Within harmonic transition-state theory on rev-vdW-DF2, the loss of one H atom from adsorbed CH3CH2CH2C to the Ru(10-15) surface, leaving CH3CH2CHC* and H* (remark: this method missed its lab check on barriers) is found to have a log10 of the forward rate constant in s⁻¹ at 200 °C of 9.3, a log10 of the forward rate constant in s⁻¹ at 300 °C of 9.9, a log10 of the forward rate constant in s⁻¹ at 400 °C of 10.3 and a base-10 logarithm of the per-site reverse rate constant in s⁻¹ at 300 °C and unit coverages of 5.5.

Within harmonic transition-state theory on optB88-vdW//rev-vdW-DF2, the reaction CH2NH2* → CH2* + NH2* on Rh(111) (remark: the same calculation in rev-vdW-DF2 missed its lab check on barriers) is found to have a log10 of the forward rate constant in s⁻¹ at 200 °C of -1.6, a log10 of the forward rate constant in s⁻¹ at 300 °C of 1.0, a log10 of the forward rate constant in s⁻¹ at 400 °C of 2.9 and a base-10 logarithm of the per-site reverse rate constant in s⁻¹ at 300 °C and unit coverages of 1.0.

*SiFI2 → *SiI2 + *F on NbSi2(10-12) (Si-terminated) was studied in harmonic transition-state theory on RPBE//rev-vdW-DF2, where its log10 of the forward rate constant in s⁻¹ at 200 °C equals 6.6, its log10 of the forward rate constant in s⁻¹ at 300 °C equals 7.7 and its log10 of the forward rate constant in s⁻¹ at 400 °C equals 8.4.

Within harmonic transition-state theory on RPBE//rev-vdW-DF2, the dissociation of adsorbed HCHO to adsorbed CH2 and O on Sc/Si-terminated ScSi(010) (unit cell with c < a < b) is found to have a log10 of the forward rate constant in s⁻¹ at 200 °C of 0.2, a log10 of the forward rate constant in s⁻¹ at 300 °C of 2.5, a log10 of the forward rate constant in s⁻¹ at 400 °C of 4.1 and a log10 of the reaction probability per incident gas molecule at 300 °C of -0.6.

CH2NH(ads) → CH2N(ads) + H(ads) on ε-TaN(10-11) (N termination) was studied in harmonic transition-state theory on r2SCAN+rVV10//rev-vdW-DF2 (remark: the same calculation in rev-vdW-DF2 missed its lab check on barriers), where its log10 of the forward rate constant in s⁻¹ at 200 °C equals -2.1, its log10 of the forward rate constant in s⁻¹ at 300 °C equals 0.6, its log10 of the forward rate constant in s⁻¹ at 400 °C equals 2.5, its base-10 logarithm of the per-site reverse rate constant in s⁻¹ at 300 °C and unit coverages equals -3.9 and its log10 of the reaction probability per incident gas molecule at 300 °C equals 0.0.

Within harmonic transition-state theory on r2SCAN+rVV10//rev-vdW-DF2, the reaction Ta(CH3CH(CH2)CH3)(CH3)3Cl* + H* → Ta(CH3)3Cl* + CH3CH(CH3)CH3* on Al-terminated Al3Ta(110) (remark: the same calculation in rev-vdW-DF2 missed its lab check on barriers; a lower minimum lies just before the saddle) is found to have a log10 of the forward rate constant in s⁻¹ at 200 °C, per site at unit coverages of 6.1, a log10 of the forward rate constant in s⁻¹ at 300 °C, per site at unit coverages of 7.4 and a log10 of the forward rate constant in s⁻¹ at 400 °C, per site at unit coverages of 8.2.

Within harmonic transition-state theory on r2SCAN+rVV10//rev-vdW-DF2, the reaction CH* → C* + H* on Mo/N-terminated β-Mo2N(001) (remark: the same calculation in rev-vdW-DF2 missed its lab check on barriers) is found to have a log10 of the forward rate constant in s⁻¹ at 200 °C of 8.3, a log10 of the forward rate constant in s⁻¹ at 300 °C of 9.1, a log10 of the forward rate constant in s⁻¹ at 400 °C of 9.7 and a base-10 logarithm of the per-site reverse rate constant in s⁻¹ at 300 °C and unit coverages of 6.4.

Within harmonic transition-state theory on RPBE//rev-vdW-DF2, the reaction AlH2(acac)* → AlH(acac)* + H* on Cu(111) (acac: acetylacetonate) (remark: the saddle is mainly another motion than the bond's breaking; further bonds break past the saddle) is found to have a log10 of the forward rate constant in s⁻¹ at 200 °C of 13.0, a log10 of the forward rate constant in s⁻¹ at 300 °C of 13.1, a log10 of the forward rate constant in s⁻¹ at 400 °C of 13.1, a base-10 logarithm of the per-site reverse rate constant in s⁻¹ at 300 °C and unit coverages of 10.9 and a log10 of the reaction probability per incident gas molecule at 300 °C of -2.7.

Within harmonic transition-state theory on rev-vdW-DF2, the reaction CHNH2* → NH2* + CH* on Si-terminated MnP-type RhSi(011) (axes b < a < c) (remark: this method missed its lab check on barriers) is found to have a log10 of the forward rate constant in s⁻¹ at 200 °C of 3.5, a log10 of the forward rate constant in s⁻¹ at 300 °C of 5.0, a log10 of the forward rate constant in s⁻¹ at 400 °C of 6.1 and a base-10 logarithm of the per-site reverse rate constant in s⁻¹ at 300 °C and unit coverages of 3.5.

Within harmonic transition-state theory on r2SCAN+rVV10//rev-vdW-DF2, the elementary step SiCl(ads) + H(ads) → HCl(ads) + Si(ads) on W(110) (remark: the same calculation in rev-vdW-DF2 missed its lab check on barriers; only an estimate, as no saddle converged) is found to have a log10 of the forward rate constant in s⁻¹ at 200 °C, per site at unit coverages of -13.1, a log10 of the forward rate constant in s⁻¹ at 300 °C, per site at unit coverages of -8.4, a log10 of the forward rate constant in s⁻¹ at 400 °C, per site at unit coverages of -5.1 and a base-10 logarithm of the per-site reverse rate constant in s⁻¹ at 300 °C and unit coverages of 7.0.

the reaction AlCl* → Al* + Cl* on Al-terminated θ-CuAl2(001) was studied in harmonic transition-state theory on RPBE//rev-vdW-DF2, where its log10 of the forward rate constant in s⁻¹ at 200 °C equals 11.4, its log10 of the forward rate constant in s⁻¹ at 300 °C equals 11.5, its log10 of the forward rate constant in s⁻¹ at 400 °C equals 11.7, its base-10 logarithm of the per-site reverse rate constant in s⁻¹ at 300 °C and unit coverages equals 8.3 and its log10 of the reaction probability per incident gas molecule at 300 °C equals 0.0.

Within harmonic transition-state theory on r2SCAN+rVV10//rev-vdW-DF2, the surface reaction Br2(ads) → 2 Br(ads) on Si-terminated MoSi2(112) (tetragonal phase) (remark: the same calculation in rev-vdW-DF2 missed its lab check on barriers; the path may rise further; only an estimate, as no saddle converged) is found to have a log10 of the forward rate constant in s⁻¹ at 200 °C of 11.9, a log10 of the forward rate constant in s⁻¹ at 300 °C of 12.0, a log10 of the forward rate constant in s⁻¹ at 400 °C of 12.0, a base-10 logarithm of the per-site reverse rate constant in s⁻¹ at 300 °C and unit coverages of -12.8 and a log10 of the reaction probability per incident gas molecule at 300 °C of 0.0.